Calculated properties

Q: What does PBEsol give for SnGe4Si(010) surface [Cm, #8] (4.1 Å slab, dangling bonds saturated with H)?
A: The CBM depth below vacuum is 3.1 eV.

Task: estimate the SG4 result for a neutral vacant Cr site (Va_Cr) (14-fold site) in Mo4Cr5 intermetallic [I4/mmm, #139] (simulation box of 27 atoms).
Answer: near-Fermi-level density of states (DOS, window half-width ≈ 0.4 eV) 0.828 states/eV per atom

Task: estimate the PBEsol result for a neutral Co-on-Hf antisite defect (Co_Hf) in HfCo2 intermetallic [Fd-3m, #227] (Hf-rich limit, 24-atom supercell) (remark: doubtful: the cells may differ in a second way, such as a distortion that only some of them made, so their differences needn't come from the stated change).
Answer: E_f 1.9 eV

Task: estimate the PBEsol+DMFT result for A15 Nb3Ge.
Answer: largest paramagnetic-state d-shell local moment at long times 0.145 Bohr magnetons and max. instantaneous d moment 1.728 Bohr magnetons

Q: What does LDA give for FePt2 intermetallic [P63/mmc, #194] (remark: doubtful: it includes the strain energy of another functional's geometry)?
A: The E_form is 0.0 eV/atom.

Q: What does HSE06 give for an ultrathin sheet of TiGeTe4?
A: The ionization potential (IP) is 5.0 eV.

Task: estimate the PBEsol result for the scandium hafnium nitride Sc4HfN5 [Immm, #71].
Answer: atomic volume 11 A^3/atom

Task: estimate the HSE06+D3 result for an ultrathin sheet of ZnPbSeTe [P3m1, #156] (2L) (remark: doubtful).
Answer: CBM depth below vacuum 4.6 eV

Q: What does SevenNet-0 (machine-learned potential) give for Sr4ZnIn [P4/mmm]?
A: The elastic modulus C44 is 4.82 GPa, the isotropic Poisson ratio (VRH) is 0.307, the longitudinal sound velocity v_l (polycrystalline) is 2.636 km/s, the v_t (polycrystal) is 1.391 km/s and the θ_D^el is 135.4 K.

Q: What does r²SCAN+SOC give for Rh2Ag3AuZn6 intermetallic [I4mm, #107]?
A: The E_form is -0.2 eV/atom.

Q: What does PBEsol+DMFT give for a neutral Sb-on-Pd antisite defect (Sb_Pd) in Pd3SbO8 [R-3m, #166] (simulation box of 24 atoms)?
A: The largest paramagnetic-state d-shell local moment at long times is 0.804 Bohr magnetons and the max. instantaneous d moment is 1.211 Bohr magnetons.

Task: estimate the r2SCAN result for Ga substituting for Nb in NbAu2 [P6/mmm] (1 in 9).
Answer: lattice parameter along the a axis 4.671 Å, c-axis lattice parameter 2.745 Å, mean distance between the dopant and its 14 nearest neighbours 2.998 Å and relative change in mean atomic volume 0.456 %